Calculated properties

| crystal | case | theory | remark | result |
|---|---|---|---|---|
| solid Pd(C9H12F6NO2)2 (C9H12F6NO2 has SMILES COCCN=C(C)CC([O-])(C(F)(F)F)C(F)(F)F) | crystal of discrete molecules packed in P1̄, 1 f.u. in the primitive cell | r2SCAN-D4//rev-vdW-DF2 | the same calculation in rev-vdW-DF2 missed its lab check on differences between like compounds | static sublimation energy (no vibrations) 152.3 kJ/mol; sublimation enthalpy at 298 K 146.6 kJ/mol; D4 dispersion part of the static sublimation energy 86.7 kJ/mol |
| solid C8H5F15Si (SMILES CC[Si](C(F)(F)C(F)(F)F)(C(F)(F)C(F)(F)F)C(F)(F)C(F)(F)F) | molecular lattice, space group P212121, primitive-cell Z = 4 | PBE0-D4//rev-vdW-DF2 | the same calculation in rev-vdW-DF2 missed its lab check on differences between like compounds | static sublimation energy (no vibrations) 60.6 kJ/mol; sublimation enthalpy at 298 K (estimated as the static energy minus 2RT) 55.6 kJ/mol; D4 dispersion part of the static sublimation energy 70.3 kJ/mol |
| solid Ti(C13H21)(Me)3 (C13H21 has SMILES CC(C)(C)c1cc[c-](C(C)(C)C)c1) | hypothetical molecular crystal isostructural with its hafnium counterpart, space group P21/c, 4 formula units per primitive cell | rev-vdW-DF2 | this method missed its lab check on differences between like compounds; this functional's sublimation energies depend on the pseudopotentials | static sublimation energy (no vibrations) 99.0 kJ/mol; sublimation enthalpy at 298 K (estimated as the static energy minus 2RT) 94.0 kJ/mol; energy to separate the crystal into unrelaxed molecules 102.6 kJ/mol; energy change of a free molecule on relaxing from its shape in the crystal -3.6 kJ/mol |
| solid Zr(C11H19O4)2(OtBu)2 (C11H19O4 has SMILES CC(C)(C)OC(=O)C=C([O-])OC(C)(C)C) | molecular solid with P1̄ symmetry, 4-formula-unit primitive cell, idealized ordered version of a disordered crystal | r2SCAN+rVV10//rev-vdW-DF2 | the same calculation in rev-vdW-DF2 missed its lab check on differences between like compounds | static sublimation energy (no vibrations) 163.2 kJ/mol; sublimation enthalpy at 298 K (estimated as the static energy minus 2RT) 158.3 kJ/mol |
| solid Al(C10H18N3)H2 (C10H18N3 has SMILES CN(C)Cc1ccc(CN(C)C)[n-]1) | P21/c molecular crystal with 4 formula units in the primitive unit cell | PBE0-D4//rev-vdW-DF2 | the same calculation in rev-vdW-DF2 missed its lab check on differences between like compounds | static sublimation energy (no vibrations) 93.0 kJ/mol; sublimation enthalpy at 298 K (estimated as the static energy minus 2RT) 88.1 kJ/mol; D4 dispersion part of the static sublimation energy 89.8 kJ/mol |
| the sublimation Ti2(C4H11N)4(NtBu)2Cl4(s) → Ti2(C4H11N)4(NtBu)2Cl4(g) (C4H11N has SMILES CC(C)(C)N) | molecular crystal, space group P21/c, 2 formula units per primitive cell | rev-vdW-DF2 | this method missed its lab check on differences between like compounds; this functional's sublimation energies depend on the pseudopotentials | static sublimation energy (no vibrations) 216.4 kJ/mol; sublimation enthalpy at 298 K (estimated as the static energy minus 2RT) 211.5 kJ/mol; energy to separate the crystal into unrelaxed molecules 228.9 kJ/mol; energy change of a free molecule on relaxing from its shape in the crystal -12.5 kJ/mol |
| solid C8H12Ge (SMILES C=[CH][Ge]([CH]=C)([CH]=C)[CH]=C) | molecular crystal, space group Pbca, 8 formula units per primitive cell, hypothetical packing copied from the Si analogue | r2SCAN+rVV10//rev-vdW-DF2 | the same calculation in rev-vdW-DF2 missed its lab check on differences between like compounds | static sublimation energy (no vibrations) 70.8 kJ/mol; sublimation enthalpy at 298 K (estimated as the static energy minus 2RT) 65.8 kJ/mol |
| solid W(C20H30Si)H2 (C20H30Si has SMILES Cc1c(C)c(C)[c-]([Si](C)(C)[c-]2c(C)c(C)c(C)c2C)c1C) | P1̄ molecular crystal with 4 formula units in the primitive unit cell | r2SCAN+rVV10//rev-vdW-DF2 | the same calculation in rev-vdW-DF2 missed its lab check on differences between like compounds | static sublimation energy (no vibrations) 135.8 kJ/mol; sublimation enthalpy at 298 K (estimated as the static energy minus 2RT) 130.8 kJ/mol |
| sublimation Ga2(C2H7N2)2H4(s) → Ga2(C2H7N2)2H4(g) (C2H7N2 has SMILES CN(C)[NH-]) | molecular crystal, space group Cc, 2 formula units per primitive cell | PBE0-D4//rev-vdW-DF2 | the same calculation in rev-vdW-DF2 missed its lab check on differences between like compounds | static sublimation energy (no vibrations) 104.7 kJ/mol; sublimation enthalpy at 298 K 99.2 kJ/mol; D4 dispersion part of the static sublimation energy 93.8 kJ/mol |
| solid Zr(C7H13N2)2(NEt2)2 (C7H13N2 has SMILES CN=C(C)C=C(C)[N-]C) | P21/c molecular crystal with 4 formula units in the primitive unit cell | r2SCAN-D4//rev-vdW-DF2 | the same calculation in rev-vdW-DF2 missed its lab check on differences between like compounds | static sublimation energy (no vibrations) 130.0 kJ/mol; sublimation enthalpy at 298 K (estimated as the static energy minus 2RT) 125.0 kJ/mol; D4 dispersion part of the static sublimation energy 91.1 kJ/mol |
| solid Ti(C6H7N2)2(NMe2)2 (C6H7N2 has SMILES CN=c1cccc[n-]1) | molecular crystal, space group Fdd2, 2 formula units per primitive cell | rev-vdW-DF2 | this method missed its lab check on differences between like compounds; this functional's sublimation energies depend on the pseudopotentials | static sublimation energy (no vibrations) 122.9 kJ/mol; sublimation enthalpy at 298 K (estimated as the static energy minus 2RT) 118.0 kJ/mol; energy to separate the crystal into unrelaxed molecules 128.4 kJ/mol; energy change of a free molecule on relaxing from its shape in the crystal -5.4 kJ/mol |
| sublimation 1/2 Ga2(C5H8N3)2(Me)4(s) → GaC7H14N3(g) (C5H8N3 has SMILES C1CN2CC[N-]C2=N1) | ordered P1̄ representation of a disordered molecular crystal, 2-formula-unit primitive cell, hypothetically packed as in the analogous Al compound | PBE0-D4//rev-vdW-DF2 | the same calculation in rev-vdW-DF2 missed its lab check on differences between like compounds | static sublimation energy (no vibrations) 199.6 kJ/mol; sublimation enthalpy at 298 K (estimated as the static energy minus 2RT) 194.7 kJ/mol |